First-principles data

r2SCAN gives Zr$_{2}$TcPd intermetallic (Fm$\bar{3}$m) a per-atom electron population of the occupied Zr(4d) states of 2.9, a Zr 4d-band center vs. E$_{F}$ (occupied states) of -2.57 eV, a per-atom electron population of the occupied Tc(4d) states of 6.3, a Tc 4d-band center vs. E$_{F}$ (occupied states) of -2.04 eV, a per-atom electron population of the occupied Pd(4d) states of 9.2 and a Pd 4d-band center vs. E$_{F}$ (occupied states) of -4.07 eV.
r2SCAN gives Rb2GeB4O9 (P21) a rigidity modulus of 21.2 GPa, a Young's modulus (Y) of 54.0 GPa, a Poisson's coefficient ν of 0.27, a density of 3.28 g cm⁻³, a bulk modulus B of 39.1 GPa and a universal anisotropy of 1.6.